First-principles data

Calculations on ZnFe2S4 (Pc) with DFT-r2SCAN yield a volume per atom of 20.9 Å³/atom.

Calculations on NiPd<sub>11</sub>Tl<sub>4</sub>H<sub>3</sub> (Pmmm, #47) (no spin) with DFT-r2SCAN yield a formation energy per atom of -0.22 eV atom⁻¹.

With r²SCAN+U, we obtain for Cs<sub>7</sub>Co<sub>7</sub>O<sub>16</sub> (P-43m, #215) a total magnetic moment per atom of 0.27 μB/atom.

With DFT-r2SCAN, we obtain for Fe<sub>8</sub>Co<sub>2</sub>Al<sub>9</sub>Si (P4/m, #83) a calculated energy band gap of 0.00 eV.

Calculations on Cr<sub>2</sub>InAs<sub>3</sub> (Pmn2<sub>1</sub>, #31) with r²SCAN+rVV10 yield a formation energy per atom of -0.31 eV atom⁻¹.

With DFT-r2SCAN, we obtain for NbMn4Rh3 (P-6m2) a formation energy per atom of -0.26 eV atom⁻¹.

Calculations on CaGa<sub>5</sub>Si<sub>3</sub> (P2<sub>1</sub>/m, #11) with DFT-r2SCAN yield a crystallographic density D<sub>x</sub> of 4.27 g/cm^3, an energy above the convex hull of competing phases of 49 meV/atom, a cohesive energy per atom of 3.55 eV atom⁻¹ and an electronic DOS g(E<sub>F</sub>) of 0.03 per eV per atom.

Calculations on the LuMnCoSi<sub>2</sub> (103) surface (P4/nmm, #129) with DFT-PBEsol yield an electron work function of 4.24 eV.

Calculations on MgCoPdO<sub>3</sub> (P2/m, #10) (no spin) with r²SCAN+U yield a formation energy per atom of -1.65 eV atom⁻¹.

Calculations on Ca<sub>2</sub>Mg<sub>2</sub>Cd<sub>2</sub>NiO<sub>7</sub> (R-3m, #166) with DFT-r2SCAN yield a formation energy per atom of -2.21 eV atom⁻¹.

With r²SCAN+rVV10, we obtain for S (P3<sub>1</sub>21, #152) a formation energy per atom of 0.04 eV atom⁻¹. In experiments on S (monoclinic, P21/c), the formation enthalpy is 0.00311 eV/atom (relative to orthorhombic S).

Calculations on the CoPd<sub>5</sub>Si<sub>3</sub> (131) surface (Amm2, #38) with DFT-r2SCAN yield a specific surface energy of 1.49 J/m2.

With r²SCAN+U, we obtain for Cu<sub>2</sub>FeF<sub>6</sub> (Pnnn, #48) a volume per atom of 12.6 Å³/atom.

Calculations on Ba2CrRuO6 (P-6m2, #187) with r²SCANh yield a r²SCANh bandgap E<sub>g</sub> of 1.58 eV and an E<sub>g</sub>,dir − E<sub>g</sub> (r2SCANh) of 0.01 eV.

Calculations on the Heusler Pd<sub>2</sub>TiSn (110) surface (Fm-3m, #225) with DFT-PBEsol yield an electron work function of 4.46 eV.

With DFT-r2SCAN, we obtain for CdTi<sub>2</sub>Se<sub>4</sub> (C2/m, #12) a formation energy per atom of -1.14 eV atom⁻¹.